Computed values

When WMoPd4 (No. 123) is calculated with DFT-r2SCAN, the volume is 15 A^3/atom.

When MgGa2Te4 (Fmm2) is calculated with HLE16, the median optical transition energy E_med is 4.635 eV.

We ran MACE-MPA-0 (machine-learned potential) on Pd4Zn3Al (No. 139) (remark: doubtful: it relaxed to a cell whose proportions differ from the given one's by over 8%) and found that its incompressibility is 132 GPa.

We ran mBJ on Hg2Mg3S4Se (No. 160) and found that its hole effective mass (harmonic mean over directions) is 0.536 m_e.